When LiAu5Al in #123 is calculated with HSE06 (remark: doubtful: it includes the strain energy of another functional's geometry), the heat of formation is -0.32 eV atom⁻¹.
We ran PET-OMat-S (machine-learned potential) on Cs4TlCl5 in #79 and found that its heat of formation is -1.93 eV atom⁻¹.
We ran r2SCAN+rVV10 on Mn3Co4Pb in I4/mmm and found that its heat of formation is 0.01 eV atom⁻¹.
We ran SevenNet-0+D3(BJ) (machine-learned potential) on LiAlSn2O6 in #146 and found that its heat of formation is -2.18 eV atom⁻¹.
We ran PBEsol on HfNb3Ru2N6 in #156 and found that its heat of formation is -0.59 eV atom⁻¹.
When CaY2O4 in #227 is calculated with PBEsol, the heat of formation is -3.43 eV atom⁻¹.
When InGaBAlSb4 in #6 is calculated with PBEsol, the heat of formation is 0.16 eV atom⁻¹.
When GaAl3SbAs3 in #25 is calculated with HSE06, the heat of formation is -0.50 eV atom⁻¹.